DFT results

crystal  space group  case  theory  remark  result
Cs2NaCoF6  Fm-3m  uniaxial strain ∥ [111]: -1.5%  r²SCAN  -  spin polarisation in the vicinity of the Fermi level -100 %; maximum atom-resolved spin moment 3.122 μ_B
HfTaTi6Si8  Pmm2  -  GGA-PBEsol  -  E_f -0.56 eV atom⁻¹
In2ClI  P4/mmm  -  MACE-MPA-0 (machine-learned potential)  without LO-TO splitting  maximum zone-center phonon frequency (no LO-TO splitting) 71 cm-1
ilmenite-type ZnSnO3  R-3  +2% biaxial strain in the (0001) plane  GLLB-SC  doubtful  hole eff. mass (directional harmonic avg.) 4.419 m0
VTe2 (vanadium ditelluride)  -  atomically thin sheet, keeping the MoTe2 lattice  MACE-MPA-0 (machine-learned potential)  without LO-TO splitting  maximum zone-center phonon frequency (no LO-TO splitting) 256 cm-1
TaSi2C3  Imm2  -  LDA  doubtful: it includes the strain energy of another functional's geometry  E_f 0.11 eV atom⁻¹
Ge2SbGaTe5  P3m1  -  rev-vdW-DF2  -  cell volume per atom 28.4 Å³/atom
CaWO3  Pm-3m  at p = 6 GPa  r²SCAN  -  lattice constant a 3.915 angstrom; ρ 7.523 g cm⁻³; mean NN distance 2.120 angstrom; min. O–1NN distance 1.958 angstrom; distance from O to its farthest first-shell neighbor 1.958 angstrom; relative change in volume ΔV/V0 -2.595 %